Task: estimate the DFT (LDA) result for AuAg4 (I4/m).
Answer: N(E) within ~0.2 eV of E_F 0.267 states/eV per atom, G_Hill 40.29 GPa, Young's modulus (Voigt–Reuss–Hill average) 111.4 GPa, C11 203.8 GPa, C12 130.3 GPa and C13 142.9 GPa

Q: What does HSE06+BSE give for C6H6N4O2 (P-1)?
A: The lowest direct exciton binding energy is 2.396 eV and the excitation energy of the lowest-lying bright excitonic state is 3.028 eV.

Q: What does rVV10 give for Hf2ReS3Se3 (Cm)?
A: The cell volume per atom is 22.3 A^3/atom.

Q: What does r2SCAN+D3(BJ) give for Ga5Al3Se7S (P3m1) (at 1 GPa)?
A: The average electron effective mass is 0.60 m₀.

Q: What does DFT-PBEsol give for SrMoS3 (Pm-3m)?
A: The cell volume per atom is 20.8 A^3/atom.

Q: What does DFT-PBEsol give for SrAuGa6 (P4/mmm)?
A: The N(E) within ~0.2 eV of E_F is 0.285 states/eV per atom.

Q: What does DFT-PBEsol give for NaScSn2O6 (P4/mmm)?
A: The calculated E_g is 1.50 eV.

In the lab, Sb2O3 (senarmontite, Fd-3m) at ambient pressure shows a band gap of 4.2 eV.
Task: estimate the BEEF-vdW result for Sb2O3 (P21/m) (at 6 GPa).
Answer: calculated E_g 2.49 eV